the reaction Zn(C2H5)2* → Zn(C2H5)* + C2H5* on Ir(111) precovered with 4.8 C2H5 per nm², 1.03 nm² cell by optB88-vdW//rev-vdW-DF2 (remark: the same calculation in rev-vdW-DF2 missed its lab check on clean surfaces' barriers) → E$_{TS}$ relative to the gas-phase reactant -0.66 eV, E$_{TS}$(covered) − E$_{TS}$(clean), both relative to the gas phase 1.14 eV
MoO$_2$I$_2$* dissociation to MoOI$_2$* + O* on H/Mo(321) with 10.8 H atoms/nm², in-plane cell area 1.11 nm² by RPBE//rev-vdW-DF2 (remark: the layer rearranges into a higher form than its reference, and a lower one may exist) → E$_{TS}$ relative to the gas-phase reactant -2.29 eV, E$_{TS}$(covered) − E$_{TS}$(clean), both relative to the gas phase 2.43 eV
reaction Ru(C2H5)Cp(CO)2* → Ru(C2H5)Cp(CO)* + CO* on Ru(10-15) precovered with 11.8 H per nm², in-plane cell area 1.69 nm² by RPBE//rev-vdW-DF2 (remark: the saddle has no imaginary mode on a rigid slab) → E$_{TS}$ relative to the gas-phase reactant 0.89 eV
reaction Rh(acac)(cod)* → Rh(cod)* + acac* on Rh(211) precovered with 7.9 O per nm², 1.78 nm² cell, acac: acetylacetonate, cod: 1,5-cyclooctadiene by rev-vdW-DF2 (remark: this method missed its lab check on clean surfaces' barriers; any barrier to entering the layer is left out; only an estimate, as no saddle converged) → E$_{TS}$ relative to the gas-phase reactant -1.12 eV
reaction Ni(PF$_3$)$_4$* → Ni(PF$_3$)$_3$* + PF$_3$* on Al/Ni-terminated NiAl(110) precovered with 7.3 CH$_3$ per nm², in-plane cell area 1.64 nm² by RPBE//rev-vdW-DF2 → E$_{TS}$ relative to the gas-phase reactant 1.72 eV, E$_{TS}$(covered) − E$_{TS}$(clean), both relative to the gas phase 0.06 eV